| Formula | Space group | Method | Result |
|---|---|---|---|
| monoclinic KYbSiS4 | P21, #4 | r2SCAN | mean phonon frequency (K) 92 cm-1; mean phonon frequency (Yb) 90 cm-1; mean phonon frequency (Si) 391 cm-1; mean phonon frequency (S) 235 cm-1 |
| Au3O4 | P21/c | r2SCAN | mean phonon frequency 303 cm-1; Debye temperature of the mean phonon frequency 581 K; widest phonon gap 85 cm-1; zero point energy 56.3 meV/atom; isochoric specific heat at 298 K 0.215 J/(g K) |
| CdS2O3·2H2O | P21/c | r²SCAN+rVV10 | mean phonon frequency (Cd) 104 cm-1; mean phonon frequency (H) 1676 cm-1; mean phonon frequency (S) 439 cm-1; mean phonon frequency (O) 453 cm-1 |
| Ca3ZnCoO6 | C2/c | r²SCAN+U | mean phonon frequency (Ca) 225 cm-1; mean phonon frequency (Zn) 167 cm-1; mean phonon frequency (Co) 358 cm-1; mean phonon frequency (O) 403 cm-1 |
| orthorhombic ZnBeTe2 | Pmn21, #31 | r²SCAN+rVV10 | mean phonon frequency (Zn) 149 cm-1; mean phonon frequency (Be) 414 cm-1; mean phonon frequency (Te) 118 cm-1 |
| KSbO2 | C2/c | r2SCAN | mean phonon frequency (K) 128 cm-1; mean phonon frequency (Sb) 161 cm-1; mean phonon frequency (O) 382 cm-1 |
| CuCdVO4 | Cmcm | r2SCAN | mean phonon frequency (Cu) 118 cm-1; mean phonon frequency (Cd) 124 cm-1; mean phonon frequency (V) 394 cm-1; mean phonon frequency (O) 412 cm-1 |
| tetragonal silver aluminum diselenide | P-4m2, #115 | r²SCAN+rVV10 | mean phonon frequency (Ag) 74 cm-1; mean phonon frequency (Al) 304 cm-1; mean phonon frequency (Se) 152 cm-1 |
| antifluorite dipotassium selenide | - | r²SCAN+rVV10 | mean phonon frequency (K) 111 cm-1; mean phonon frequency (Se) 96 cm-1 |
| hexagonal CaCdGe | P-62m, #189 | r2SCAN | mean phonon frequency 133 cm-1; Debye temperature of the mean phonon frequency 255 K; widest phonon gap 0 cm-1; zero point energy 24.7 meV/atom; isochoric specific heat at 298 K 0.320 J/(g K) |
| Lu3ScO6 | R-3 | r2SCAN | mean phonon frequency (Lu) 144 cm-1; mean phonon frequency (Sc) 299 cm-1; mean phonon frequency (O) 427 cm-1 |
| Gd2Zr2O7 | C2/m | r2SCAN | mean phonon frequency (Gd) 139 cm-1; mean phonon frequency (Zr) 247 cm-1; mean phonon frequency (O) 397 cm-1 |
| monoclinic manganese thiochromite | C2/m, #12 | r2SCAN | mean phonon frequency (Mn) 140 cm-1; mean phonon frequency (Cr) 227 cm-1; mean phonon frequency (S) 264 cm-1 |
| trigonal BaNbVO6 | P3, #143 | r2SCAN | mean phonon frequency (Ba) 86 cm-1; mean phonon frequency (Nb) 250 cm-1; mean phonon frequency (V) 344 cm-1; mean phonon frequency (O) 433 cm-1 |
| cubic strontium nitride fluoride | Fd-3m, #227 | r2SCAN | mean phonon frequency (Sr) 136 cm-1; mean phonon frequency (N) 347 cm-1; mean phonon frequency (F) 162 cm-1 |
| monoclinic Ag2MnP2S6 | C2/c, #15 | r²SCAN+rVV10 | mean phonon frequency (Ag) 77 cm-1; mean phonon frequency (Mn) 138 cm-1; mean phonon frequency (P) 401 cm-1; mean phonon frequency (S) 255 cm-1 |
| monoclinic Cu2HgGeSe3S | Cm, #8 | r2SCAN | mean phonon frequency (Cu) 115 cm-1; mean phonon frequency (Hg) 58 cm-1; mean phonon frequency (Ge) 191 cm-1; mean phonon frequency (Se) 154 cm-1; mean phonon frequency (S) 258 cm-1 |
| Ca2MoN3 | P-1 | r2SCAN | mean phonon frequency (Ca) 198 cm-1; mean phonon frequency (Mo) 269 cm-1; mean phonon frequency (N) 455 cm-1 |
| rhombohedral aluminium arsenite | R-3, #148 | r²SCAN+rVV10 | mean phonon frequency (Al) 436 cm-1; mean phonon frequency (As) 250 cm-1; mean phonon frequency (O) 501 cm-1 |
| Cs2KMoF6 | Fm-3m | r²SCAN+U | mean phonon frequency (Cs) 56 cm-1; mean phonon frequency (K) 166 cm-1; mean phonon frequency (Mo) 231 cm-1; mean phonon frequency (F) 234 cm-1 |
| orthorhombic sodium metagermanate | Cmc21, #36 | r2SCAN | mean phonon frequency (Na) 206 cm-1; mean phonon frequency (Ge) 293 cm-1; mean phonon frequency (O) 441 cm-1 |
| margarosanite (Ca2PbSi3O9) | - | r2SCAN | mean phonon frequency (Ca) 210 cm-1; mean phonon frequency (Pb) 78 cm-1; mean phonon frequency (Si) 583 cm-1; mean phonon frequency (O) 488 cm-1 |
| orthorhombic Ba2ZnSb2 | Cmc21, #36 | r²SCAN+rVV10 | mean phonon frequency (Ba) 84 cm-1; mean phonon frequency (Zn) 102 cm-1; mean phonon frequency (Sb) 100 cm-1 |
| trigonal NiCuSb2 | P-3m1, #164 | r2SCAN | mean phonon frequency (Ni) 175 cm-1; mean phonon frequency (Cu) 128 cm-1; mean phonon frequency (Sb) 119 cm-1 |